Simulation summary

rev-vdW-DF2 run on elementary step RhH(CO)4* → Rh(CO)4* + H* on CO-covered Rh(111) with 6.0 preadsorbed CO per nm², in-plane cell area 1.01 nm² (remark: the layer rearranges into a higher form than its reference, and a lower one may exist) finished: length of the breaking Rh-H bond in the transition state = 2.33 angstrom, magnitude of the imaginary frequency at the transition state in the rigid-slab approximation = 712 cm-1, net atomic Bader charges summed over the adsorbate in the transition state = -0.40 e, ΔZPE‡ (forward) = -0.03 eV